{"formula": "Mn2LaNaO6", "sg": "P4/mmm", "case": "+1.6% uniaxial deformation along [110], cell otherwise fixed", "xc": "GGA-PBEsol", "remark": "not the ground state", "mean NN distance [Å]": 2.026, "shortest La nearest-neighbour distance [Å]": 2.589, "maximum first-shell bond length around lanthanum [Å]": 2.691}
{"formula": "CrTiNbN3", "sg": "P-3m1", "case": "+3.6% uniaxial strain along [0001], other dimensions held", "xc": "GGA-PBEsol", "mean NN distance [Å]": 2.119, "shortest N nearest-neighbour distance [Å]": 2.075, "maximum first-shell bond length around nitrogen [Å]": 2.204}
{"formula": "Al4PAs2Sb", "sg": "Pmm2", "case": "constrained to the Ga4PAs2Sb lattice", "xc": "GGA-PBEsol", "mean NN distance [Å]": 2.453, "average Al-site bond length (4 nearest neighbors) [Å]": 2.478}
{"formula": "half-Heusler SnPtHf", "case": "constrained to the TiPtSn lattice", "xc": "GGA-PBE", "mean NN distance [Å]": 2.698, "average Hf-site bond length (4 nearest neighbors) [Å]": 2.698}
{"formula": "VAsH", "sg": "P3m1", "case": "constrained to the VAsF lattice", "xc": "PBE+D3(BJ)", "mean NN distance [Å]": 2.098, "average H-site bond length (3 nearest neighbors) [Å]": 1.853}
{"formula": "Ti3VB4", "sg": "Pm", "case": "+3% biaxial strain in the (001) plane, other dimensions held", "xc": "GGA-PBE", "mean NN distance [Å]": 2.092, "shortest V nearest-neighbour distance [Å]": 2.306, "maximum first-shell bond length around vanadium [Å]": 2.337}
{"formula": "Ge2Sb2Se2Te3", "sg": "Cm", "case": "+1.5% uniaxial deformation along [100], cell otherwise fixed", "xc": "r²SCAN", "mean NN distance [Å]": 2.710, "shortest Sb nearest-neighbour distance [Å]": 2.709, "maximum first-shell bond length around antimony [Å]": 3.334}
{"formula": "MoAs", "sg": "I41md", "case": "on the lattice of NbAs", "xc": "LDA", "mean NN distance [Å]": 2.593, "average Mo-site bond length (6 nearest neighbors) [Å]": 2.595}
{"formula": "Zr2GeSiO8", "sg": "I-4", "case": "under biaxial strain of +3% in the (110) plane, other dimensions fixed", "xc": "GGA-PBE", "mean NN distance [Å]": 1.817, "shortest Si nearest-neighbour distance [Å]": 1.685, "maximum first-shell bond length around silicon [Å]": 1.698}
{"formula": "diantimony triselenide", "sg": "Pnma", "case": "+1.5% uniaxial deformation along [010], cell otherwise fixed", "xc": "PBE+D3(BJ)", "mean NN distance [Å]": 2.693, "shortest Sb nearest-neighbour distance [Å]": 2.638, "maximum first-shell bond length around antimony [Å]": 3.131}
{"formula": "TaBiSr2O6", "sg": "Amm2", "case": "[001], [100] shear strain component = +1.5%", "xc": "GGA-PBEsol", "mean NN distance [Å]": 2.084, "shortest Bi nearest-neighbour distance [Å]": 2.207, "maximum first-shell bond length around bismuth [Å]": 2.366}
{"formula": "Sr3Zr2S4Te3", "sg": "I4mm", "case": "on the lattice of Ba3Zr2S4Te3", "xc": "GGA-PBE", "mean NN distance [Å]": 2.741, "average Sr-site bond length (first coordination sphere) [Å]": 3.533}
{"formula": "CdGa2O4", "sg": "R3m", "case": "+3% shear strain between [1-100] and [0001]", "xc": "GGA-PBEsol", "mean NN distance [Å]": 1.960, "shortest Ga nearest-neighbour distance [Å]": 1.845, "maximum first-shell bond length around gallium [Å]": 2.072}
{"formula": "Pd4CaBaSb4", "sg": "I4/mmm", "case": "constrained to the BaCaPd4As4 lattice", "xc": "r²SCAN", "mean NN distance [Å]": 2.745, "average Sb-site bond length (6 nearest neighbors) [Å]": 2.661}
{"formula": "MoTaO4", "case": "2D sheet, in-plane strain: +1.5%, biaxial", "xc": "GGA-PBEsol", "mean NN distance [Å]": 2.054, "thickness d from the bottommost to the topmost atom [Å]": 2.362, "shortest O nearest-neighbour distance [Å]": 2.052, "maximum first-shell bond length around oxygen [Å]": 2.076}
{"formula": "MoWS3Te", "sg": "P3m1", "case": "[1-100], [0001] shear strain component = +2.25%", "xc": "PBE+D3(BJ)", "mean NN distance [Å]": 2.460, "shortest Mo nearest-neighbour distance [Å]": 2.396, "maximum first-shell bond length around molybdenum [Å]": 2.703}
{"formula": "MoTiN", "sg": "P3m1", "case": "constrained to the TiMoC lattice", "xc": "GGA-PBEsol", "mean NN distance [Å]": 2.079, "average N-site bond length (6 nearest neighbors) [Å]": 2.088}
{"formula": "NiCoO2", "sg": "P2/m", "case": "under biaxial strain of +2.4% in the (100) plane, other dimensions fixed", "xc": "GGA-PBE", "mean NN distance [Å]": 2.120, "shortest Co nearest-neighbour distance [Å]": 2.120, "maximum first-shell bond length around cobalt [Å]": 2.178}
{"formula": "GaIn3O6", "sg": "R3", "case": "on the lattice of ScIn3O6", "xc": "GGA-PBEsol", "mean NN distance [Å]": 2.083, "average Ga-site bond length (6 nearest neighbors) [Å]": 2.061}
{"formula": "copper monobromide", "case": "2D sheet", "xc": "GGA-PBEsol", "mean NN distance [Å]": 2.442, "thickness d from the bottommost to the topmost atom [Å]": 3.567, "unit-cell edge length a [Å]": 3.851, "average Br-site bond length (4 nearest neighbors) [Å]": 2.480}
{"formula": "InGaAsSb", "sg": "Pmm2", "case": "+3% biaxial strain in the (001) plane, other dimensions held", "xc": "GGA-PBEsol", "mean NN distance [Å]": 2.638, "shortest As nearest-neighbour distance [Å]": 2.582, "maximum first-shell bond length around arsenic [Å]": 2.698}
{"formula": "vanadium(IV) selenide", "case": "2D sheet, in-plane strain: +1.6%, biaxial", "xc": "GGA-PBEsol", "remark": "not the ground state", "mean NN distance [Å]": 2.468, "thickness d from the bottommost to the topmost atom [Å]": 3.118, "shortest V nearest-neighbour distance [Å]": 2.468, "maximum first-shell bond length around vanadium [Å]": 2.468}
{"formula": "SnAs", "sg": "Fm-3m", "case": "on the lattice of SnSb", "xc": "GGA-PBE", "mean NN distance [Å]": 3.088, "average As-site bond length (6 nearest neighbors) [Å]": 3.088}
{"formula": "AlBiO4", "sg": "P3221", "case": "on the lattice of AlSbO4", "xc": "GGA-PBEsol", "mean NN distance [Å]": 1.807, "average Bi-site bond length (4 nearest neighbors) [Å]": 2.002}
{"formula": "SnGe3Si2N8", "sg": "Imm2", "case": "under biaxial strain of +2% in the (001) plane, other dimensions fixed", "xc": "GGA-PBEsol", "mean NN distance [Å]": 1.941, "shortest Si nearest-neighbour distance [Å]": 1.883, "maximum first-shell bond length around silicon [Å]": 2.003}
{"formula": "CoMnSc12Te4", "sg": "P-62m", "case": "under biaxial strain of +2.25% in the (0001) plane, other dimensions fixed", "xc": "GGA-PBEsol", "mean NN distance [Å]": 2.833, "shortest Co nearest-neighbour distance [Å]": 2.596, "maximum first-shell bond length around cobalt [Å]": 2.596}
{"formula": "V2S3Se", "sg": "P3m1", "case": "constrained to the Hf2S3Se lattice", "xc": "PBE+D3(BJ)", "mean NN distance [Å]": 2.482, "average V-site bond length (6 nearest neighbors) [Å]": 2.496}
{"formula": "Sr2HfZrO6", "sg": "I4/m", "case": "-1.5% biaxial strain in the (001) plane, other dimensions held", "xc": "GGA-PBE", "mean NN distance [Å]": 2.177, "shortest O nearest-neighbour distance [Å]": 2.066, "maximum first-shell bond length around oxygen [Å]": 2.101}
{"formula": "Ge2Si5C5", "sg": "Cm", "case": "at p = 4 GPa", "xc": "r²SCAN", "mean NN distance [Å]": 1.820}
{"formula": "ScInN2", "sg": "C2/m", "case": "+1% biaxial strain in the (001) plane, other dimensions held", "xc": "GGA-PBEsol", "mean NN distance [Å]": 2.268, "shortest Sc nearest-neighbour distance [Å]": 2.248, "maximum first-shell bond length around scandium [Å]": 2.299}
{"formula": "AlCu2ScO4", "sg": "C2/m", "case": "under biaxial strain of +1.5% in the (001) plane, other dimensions fixed", "xc": "GGA-PBEsol", "mean NN distance [Å]": 1.896, "shortest Al nearest-neighbour distance [Å]": 1.914, "maximum first-shell bond length around aluminum [Å]": 1.988}
{"formula": "Ga2NP", "sg": "P-6m2", "case": "constrained to the Al2NP lattice", "xc": "rev-vdW-DF2", "mean NN distance [Å]": 2.113, "average Ga-site bond length (3 nearest neighbors) [Å]": 2.113}